DFT results

At the HSE06, on the structure from r2SCAN, of the electrons alone, at long wavelengths level, Mg3Al2Si3O12 [Ia-3d] shows a HSE06 refractive index of 1.698 and a HSE06 birefringence of 0.000. In the lab, it shows a refractive index of 1.714 (pyrope, at 589 nm, approximate).
At the r2SCAN level, Al1 Ga12 In1 N14 [Pmc2₁] shows a magnetization M of 0.0 μ_B/atom.
According to r2SCAN, Ba2 O16 Te7 [Cm] has an enthalpy of formation of -1.4 eV atom⁻¹.
According to HSE06, As2 O8 Te1 [C2/m] has a calculated minimum direct energy gap of 2.71 eV.
At the r2SCAN level, B4 Mo1 Ni2 Ta2 Tc1 [Pmm2] shows a mean atomic volume of 10 Å3/atom.
According to r2SCAN, YTaRu3OsSn2 [R3m] has an enthalpy of formation of -0.4 eV atom⁻¹.
At the r2SCAN level, Hf3 Ni3 Sc1 Te8 Tl1 [Pm] shows a G-modulus of 13 GPa and a Young's modulus E of 32 GPa.
At the r2SCAN level, HfVP [Pnma] shows a mean atomic volume of 15 Å3/atom.
At the r2SCAN level, Fe2 Ir2 Si1 Ti2 Zn1 [P4mm] shows a mean atomic volume of 13 Å3/atom.
At the r2SCAN level, Al2 Be1 O9 Ta2 [Cc] shows a bulk modulus B0 of 191 GPa.
At the r2SCAN+U level, Al1 F6 Li1 Mn1 [P321] (temperature: 300) (remark: without scattering by spins) shows a largest principal value of the r2SCAN+U BTE lattice thermal conductivity tensor at room temperature of 3.19 W/(m·K), a r2SCAN+U BTE mean phonon thermal conductivity at room temperature neglecting phonon-isotope scattering of 2.99 W/(m·K), a lattice thermal conductivity along the a axis at room temperature from the Boltzmann transport equation with r2SCAN+U of 2.88 W/(m·K), a lattice thermal conductivity along the b axis at room temperature (BTE, r2SCAN+U) of 2.88 W/(m·K) and a κL along c at room temperature (r2SCAN+U, phonon BTE) of 3.19 W/(m·K).
At the r2SCAN level, the (011̄2) B2 Be1 C2 Mg2 Si1 surface [P3m1] shows a specific surface energy of 1.6 J/m².
At the r2SCAN level, Li4Ga2Al [R-3m] shows a mean atomic volume of 15 Å3/atom.
According to Boltzmann equation in r2SCAN+rVV10, beta-BeCl₂ has a wave-like tunneling fraction of the lattice thermal conductivity at room temperature from the Boltzmann transport equation with r2SCAN of 16.00 %, a ratio of the largest to the smallest principal lattice thermal conductivity at room temperature in r2SCAN with van der Waals interactions of 1.3, a smallest principal value of the lattice thermal conductivity tensor at room temperature from the Boltzmann transport equation with r²SCAN of 1.41 W/(m·K), a r2SCAN+vdW average phonon linewidth-to-frequency ratio at room temperature of 1.3 % and a directionally averaged lattice thermal conductivity κL at room temperature from the r2SCAN phonon BTE of 1.55 W/(m·K).
At the r2SCAN level, the (023) N5 Na1 Ta3 surface [Cmcm] shows a specific surface energy of 1.2 J/m².
According to HSE06+D3, Al3 Bi1 In2 Sb4 [R3m] has an enthalpy of formation of -0.1 eV atom⁻¹.
According to r2SCAN, Ni5Ga2Te2 [P-3m1] has a bulk modulus B0 of 56 GPa.
At the r2SCAN+DMFT at 600 K with a fixed double counting level, D019 Fe3Sn [P63/mmc] (double counting: fixed, bands: r2scan, kelvin: 600) shows a relative change in ρ at one-tenth of the assumed scattering rate of 5 % and an electronic contribution to the thermal conductivity of the paramagnetic phase at 600 K (DMFT) of 10.1 W/(m·K).
At the PBEsol level, Hf1 N5 Sc3 Ti1 [R3m] shows a magnetization M of 0.0 μ_B/atom.
According to r2SCAN with independent particles and HSE06's gap, at long wavelengths, Sn3GeS4 [R3] (gap: HSE06, wavelength: 1000, thickness: 500) has an index of refraction n(λ → ∞) at the independent-particle level of 3.21 and an IPA birefringence Δn(0) in the static limit of 0.032.
According to HSE06 with spin-orbit coupling where it matters, at 300 K, P1 Si1 [P6₃/mmc] has an electron density-of-states effective mass (HSE06) of 1.12 mₑ.
At the r2SCAN level, the (102) As4 Ga2 Si1 Zn1 surface [I4̄2m] shows a specific surface energy of 0.8 J/m².
According to r2SCAN, Ag2 Bi1 Li3 Na1 Sb1 [P4̄m2] has a bulk modulus B0 of 46 GPa.
According to r2SCAN, rock-salt ZnSe has a polarization contrast in reflectance at 633 nm of 0 points, an imaginary part of the interband dielectric function averaged over 800–2500 nm of 0.0, an average 700–1350 nm optical absorption per particle volume for a small spherical nanoparticle in water of 0.3 μm² per μm³ and an average 400–700 nm optical absorption per particle volume for a small spherical nanoparticle in water of 2.3 μm² per μm³.
According to r2SCAN+rVV10, the (210) K1 Pt1 Rb1 surface [Pnma] has a specific surface energy of 0.4 J/m².
At the Boltzmann equation in r2SCAN+U level, FeNbO4 [C2/m] (remark: without scattering by spins) shows a κ_lat anisotropy ratio (max/min) at room temperature from BTE calculations using r2SCAN with a Hubbard U correction of 1.58, a lattice thermal conductivity along the least conductive direction at room temperature (BTE, r2SCAN+U) of 7.08 W/(m·K), an average lattice thermal conductivity at room temperature from the Boltzmann transport equation with r2SCAN+U of 8.78 W/(m·K) and a κl,avg at room temperature and grain size d = 20 nm from r²SCAN+U of 3.6 W/(m·K).
According to r2SCAN, C5 Ti1 V4 [R3̄m] has a magnetization M of 0.0 μ_B/atom.
At the r2SCAN level, N2 Sr1 Ta1 [R3̄m] shows a width of the spectral range with hyperbolic behavior of 0.13 eV, a CIELAB chroma C*ab of 15, a CIE L* of 55, a redness (a*) of 14, a yellowness (b*) of -6 and a lowest plasma energy Ep over electric-field directions of 4.17 eV.
According to r2SCAN, wollastonite (CaSiO₃) [P1̄] has a r2SCAN-BTE phonon thermal conductivity at 600 K, maximised over all directions of 3.53 W/(m·K).
At the r2SCAN+rVV10 level, Cu2HgZnBr6 [C2] shows a density of 5.44 g/cm^3 and a cohesive energy of the solid of 2.53 eV atom⁻¹.
At the r2SCAN level, Al6 Nb1 [R3̄] shows a mean atomic volume of 16 Å3/atom.
According to r2SCAN+rVV10, In1 K3 Sb2 [Ibam] has a mean atomic volume of 39 Å3/atom.